| formula | symmetry | case | functional | remark | result |
|---|---|---|---|---|---|
| dangling bond on a germanium atom with two Ge and one O nearest neighbors, in the vicinity of the HfO2/Ge(001) interface | - | 0.4 Å into the Ge from interface 2, the lower (001) face of Ge against HfO2, total charge 0, reaction: Ge-H → bare Ge + H in a nearby bond | RPBE + transition-state theory with a kT/h prefactor | one path at one site in one model; not checked against measurements | log10 of the zero-point-energy-corrected forward reaction frequency in Hz (s⁻¹) at 125 °C -3.0; log10 of the zero-point-energy-corrected forward reaction frequency in Hz (s⁻¹) at 400 °C 3.8; log10 of the ZPE-corrected reverse rate constant in s⁻¹ at 125 °C 8.6; log10 of the ZPE-corrected reverse rate constant in s⁻¹ at 400 °C 10.6 |
| bare Al(111) | - | ordered monolayer of the thiol C6HF5S (R-SH → RS* + ½ H2, R = pentafluorophenyl), 4.15 molecules per nm², 2 per cell | rev-vdW-DF2 | this kind of calculation missed its lab check; such changes were mostly too negative; a thicker slab binds a little more weakly | work function shift relative to the uncoated surface 1.08 eV |
| the aqueous cleavage of the Si-N bond of Si(OSiH3)3-NHSiH3 (a cluster model of silicon oxynitride) by water (helped by NH3) | - | 3 further explicit waters, etchant at 1 mol/L, associative path | ωB97M-V/SMD//B3LYP-D4 | this method missed its lab check; ωB97M-V's Si-N barriers are far below those from measured etch rates | gas-phase electronic term ΔE‡_gas of the Gibbs energy of activation at 25 °C -29.3 kJ mol⁻¹; continuum solvation contribution to ΔG‡ at 25 °C 13.4 kJ mol⁻¹; ΔZPE term of the free-energy barrier ΔG‡ at 25 °C 10.1 kJ mol⁻¹; thermal enthalpy part of the Gibbs energy barrier at 25 °C -6.9 kJ mol⁻¹; entropic contribution (−TΔS‡) to the Gibbs free energy of activation at 25 °C 73.8 kJ mol⁻¹ |
| free-standing graphene with a Stone-Wales defect and one Ar atom | - | - | rev-vdW-DF2 on r2SCAN+rVV10 geometries | r2SCAN+rVV10 missed its lab check on the few such cases measured; bonds of the sheet break open; partly strain, at r2SCAN+rVV10's lattice constant | transition-state energy ETS for crossing the membrane, relative to the free gas 13.65 eV; activation energy for permeation from the physisorbed state 13.75 eV |
| elemental silicon | Fd-3m | ordered alloy with Se substituting for 1 of 16 Si atoms, Si15Se (R3m), uncharged cell, stretched in the [111] direction with all other strains free to relax | r2SCAN | the cell distorts with no load, and only one orientation of that was followed; a metastable form, as the cell has a lower one with no load | strain energy at 15% tensile strain 180.6 meV per atom; strain energy at 16.3% tensile strain 206.3 meV per atom; strain energy at 17.5% tensile strain 230.9 meV per atom; strain energy at 18.1% tensile strain 243.1 meV per atom; strain energy at 18.8% tensile strain 255.3 meV per atom; strain energy at 20% tensile strain 278.1 meV per atom |
| surface reaction N2O* → NO* + N* over Mo(110) in the presence of 2.3 adsorbed acac groups per nm² | - | 1.75 nm² cell, acac: acetylacetonate | optB88-vdW//rev-vdW-DF2 | the same calculation in rev-vdW-DF2 missed its lab check on clean surfaces' barriers; the layer rearranges into a higher form than its reference, and a lower one may exist; an adsorbed state may be short-lived; it may split as it lands; the layer has a lower arrangement that the search missed; the barrier may be too high, as the path starts above the reactants' lowest state | transition-state energy relative to the adsorbed reactant 0.90 eV |
| baddeleyite (zirconium oxide) | - | substitutional magnesium impurity at the zirconium site paired with a substitutional nitrogen impurity at the oxygen site, charge +3, on the O site with 3 Zr at 2.05 to 2.16 Å, atom: Mg with 6 O at 1.96 to 2.24 Å, part of the defect | r2SCAN ΔSCF | such values missed their lab check, which had only other elements; the frozen core may make Mg's shifts 10 to 20% too large | ΔEB(Mg 2p) relative to Mg_Zr (q = -2) 1.03 eV; initial-state contribution to the Mg 2p core-level shift relative to substitutional Mg on the Zr site in charge state -2 1.15 eV; final-state component of the Mg 2p CLS (vs. Mg_Zr with q = -2) -0.12 eV |
| Cu(CH3N(CH3)CH2C(CH3)O)(dmap) adsorbed on Al/Cu-terminated θ-CuAl2(101) | - | dmap: 1-dimethylamino-2-propoxide | optB88-vdW//rev-vdW-DF2 | the same calculation in rev-vdW-DF2 missed its lab check; a bond is so stretched that an adsorbate may be little more than its pieces | ΔEf (vs. Cu(s), CH4(g), H2O(g), NH3(g), H2(g)) 6.82 eV |
| extra Mg atom in borophosphosilicate glass with 3 B and 2 P per 14 Si | - | +1 charge state, Fermi level at the middle of the gap, averaged over supercells using the most stable site in each | DD-PBE0 on r2SCAN geometries | not checked against measurements; the glass is a bond-switching model; charge or spin leaves the guest in some cells | solution energy relative to an isolated Mg atom -2.40 eV |
| amorphous indium gallium oxide with an atomic In:Ga ratio of 1:5 | - | Ga atom (bonded to 4 O at 1.77 to 1.86 Å), pristine, quenched model 6 | r2SCAN | such values missed their lab check; a learned potential made the glass | ⁷¹Ga NMR quadrupolar coupling parameter C_Q -15.0 MHz; quadrupolar asymmetry parameter ηQ 0.60 |
| rutile stannic oxide | - | substitutional ruthenium impurity at the tin site, charge 0, spin 1, about D2h symmetry, nucleus: O with 1 Ru at 1.99 Å and 2 Sn at 2.10 Å, 1.99 Å from the atom with the most spin, mean of 2 alike | HSE06 | - | smallest-magnitude principal value of the ¹⁷O hyperfine tensor 1.14 MHz; oxygen-17 hyperfine interaction tensor eigenvalue with the middle absolute value 6.84 MHz; principal component of A(¹⁷O) with the largest absolute value -10.6 MHz; core spin-polarisation contribution to A_iso(¹⁷O) 4.93 MHz |
| monoclinic hafnium dioxide | - | substitutional niobium impurity at the hafnium site paired with a substitutional tin impurity at the hafnium site, charge 0, spin 1/2, about C1 symmetry, nucleus: Hf with 7 O at 2.03 to 2.25 Å, 3.28 Å from the atom with the most spin | PBEsol on HSE06 geometries | hardly checked against measurements for such a metal; the isotropic part lacks core polarization | isotropic component of the ¹⁷⁷Hf hyperfine tensor 5.42 MHz; ¹⁷⁷Hf dipolar HFC A_dip (A∥ = A_iso + 2A_dip) 0.36 MHz |
| amorphous InGaZnO4 with 6.9 OH per nm² | - | band of the bend of OH bonded to Ga (the higher in wavenumber of 2 such; one mode per cell) at the reacting site before the step O-H* + WF6 → O-WF5* + HF, 1.2 nm² cell | rev-vdW-DF2 | such values missed their lab check in r2SCAN+rVV10; one small patch, and a learned potential made the glass | harmonic vibrational frequency 872 cm-1 |
| reaction Ir(acac)(CO)2* → Ir(CH3C(O)CC(CH3)O)(CO)2* + H* on Ir(211) precovered with 6.6 CH3 per nm² | - | 1.82 nm² cell, acac: acetylacetonate | rev-vdW-DF2 | this method missed its lab check on clean surfaces' barriers; the top lies below the separated reactants or products | transition-state energy relative to the adsorbed reactant -0.01 eV; transition-state energy relative to the gas-phase reactant -1.49 eV; change in transition-state energy from the clean surface, with both energies relative to the gas 1.83 eV |
| amorphous gallium zinc oxide with an atomic Ga:Zn ratio of 1:5 | - | Zn atom (bonded to 4 O; 3.78 Å from the defect) at an O vacancy (charge +2; the missing O was bonded to 1 Ga and 3 Zn; nearest metals Zn at 1.8 Å, Zn at 2.1 Å, Zn at 2.3 Å, Ga at 2.5 Å and Zn at 3.2 Å) | HSE06 on r2SCAN geometries | such values missed their lab check; a learned potential made the glass | C_Q(⁶⁷Zn) 10.4 MHz |
| amorphous indium gallium oxide with an atomic In:Ga ratio of 3:1 | - | Ga atom (bonded to 4 O; 3.29 Å from the defect) at an O vacancy with one H 2.6 Å away (charge -1; as H on metal; the missing O was bonded to 3 In; the metals nearest to the vacant site are In at 1.6 Å, In at 2.2 Å, In at 2.5 Å, In at 2.8 Å and Ga at 3.0 Å) | LAK on r2SCAN geometries | such values missed their lab check; a learned potential made the glass; it may ionize in a larger cell; metals trap two of the electrons, and in HSE06 such forms are almost never as stable as charge +1 | ⁷¹Ga NMR quadrupolar coupling parameter C_Q 17.4 MHz |